Calculated properties

| Compound | Symmetry | System | Theory | Remark | Result |
|---|---|---|---|---|---|
| Al/P co-substituted Pca2₁ HfO₂ (Al on 3.12% of cation sites, P on 3.12% of cation sites) | - | unstressed, one Hf₃₀AlPO₆₄ SQS, uniform polarization inversion, SA-type oxygen displacement across the cation planes, Pbcm structure on the path | HSE06 on r2SCAN+rVV10 geometries | not checked against measurements; a more distorted form of the stress-free polar phase is lower | switching barrier 193.8 meV per formula unit |
| conversion of adsorbed Mo((CH₃)₃CN)2(N(CH₃)₂)2 into Mo((CH₃)₃CN)2(CH₃NCH₂)(N(CH₃)₂) and an H atom, both adsorbed, on molybdenum (321) precovered by 5.4 Al atoms per square nanometre | - | supercell area of 1.67 nm² | r2SCAN+rVV10//rev-vdW-DF2 | the same calculation in rev-vdW-DF2 missed its lab check on clean surfaces' barriers; the clean surface's value is doubtful | energy of the transition state less that on the clean surface, both relative to the gas 1.97 eV |
| Si(001) with an overlayer of HfO₂ | - | Si dangling bond (backed by two Si and one O) with Sb in place of the Si (charge 0; 0.1 Å into the Si from the interface; nearest its centre are Sb at 0.0 Å, O at 2.0 Å and Si at 2.6 Å) in a stack | PBEsol on HSE06 geometries | atoms' shifts narrowly missed their lab check; one small model of the interface | initial-state Si 2p binding-energy shift caused by the defect (one atom 4.2 Å from the defect's centre) 0.00 eV |
| cubic boron nitride | No. 216 | diffusion of the S(N)-V(N) complex, path: the lowest for long-range travel, charge +2 | DFT-PBEsol | the pair may not be bound; not checked against measurements | migration barrier 6.97 eV; migration volume (positive if pressure raises the barrier) 3.2 Å³; slope of the migration barrier with tensile biaxial strain in the (001) plane (minimum over orientations) -347 meV/%; slope of the migration barrier with tensile biaxial strain in the (001) plane (maximum over orientations) 239 meV/%; slope of the migration barrier with tensile strain under uniaxial stress along [110] (minimum over orientations) -238 meV/%; slope of the migration barrier with tensile strain under uniaxial stress along [110] (maximum over orientations) 163 meV/% |